rev-vdW-DF2 gives the band of the Hf-O stretch of OH bonded to Hf (one mode per cell) at the reacting site after the step O-Hf(NEtMe)(OH)2* + H2O → O-Hf(OH)3* + HNEtMe (earlier: Hf(NEtMe)4 binds at O-H and loses NEtMe as HNEtMe, then H2O replaces the grafted group's NEtMe with OH, releasing HNEtMe (twice)) on α-cristobalite SiO2(101) with 4.9 single silanols per nm² (1.6 nm² cell) (remark: not checked against measurements; the product may have lower forms) an infrared intensity I⊥ (per cell, field perpendicular to the surface plane) of 88 km/mol.

harmonic transition-state theory on r2SCAN+rVV10//rev-vdW-DF2 gives the elementary step CH₃CHCH₃* → CH₃CCH₃* + H* on the Al/Cu-terminated θ-CuAl₂(101) surface (remark: the same calculation in rev-vdW-DF2 missed its lab check on barriers) a log10(kf/s⁻¹) at 200 °C of 1.0, a log10(kf/s⁻¹) at 300 °C of 3.0, a log10(kf/s⁻¹) at 400 °C of 4.4 and a log10 of the reverse rate constant in s⁻¹ at 300 °C, per site at unit coverages of 7.5.